Calculated properties

Crystal, System, Method, Remark, Result
α-cristobalite SiO2(101) with 4.9 single silanols per nm², "C atom (bonded to H, O and 2 C) of intact adsorbed GaMe2(OiPr), coverage 0.61 per nm²", r2SCAN+rVV10, -, bond distance R(C–H) 1.10 Å; bond distance R(C–O) 1.45 Å; length of the C–C bond 1.52 Å; height above the topmost non-hydrogen atom of the adsorbate-free surface 2.6 Å
clean amorphous Al₂O₃, "C atom (bonded to H and 2 C; C-C 1.38 to 1.39 Å; one of 2 alike) of intact adsorbed pyridine, coverage 0.90 per nm²", r2SCAN+rVV10, "one small patch, and a learned potential made the glass; a bond of the surface opens", bond distance R(C–H) 1.08 Å; height above the topmost non-hydrogen atom of the adsorbate-free surface 2.1 Å